{"formula": "ordered In0.75Al0.25As", "sg": "P-43m", "case": "La(In), alloy with ordered site occupancies, growth conditions best suited to forming the defect, μ_La − μ_La(elemental) = -3.56 eV, μ_In − μ_In(elemental) = -0.63 eV", "xc": "r2SCAN+rVV10 with HSE06 band edges", "remark": "not checked against measurements", "formation energy E_f of the defect with charge 0 for a Fermi level at the top of the valence band [eV]": 2.12, "formation energy ΔE_f with the Fermi level at the center of the bandgap [eV]": 2.12}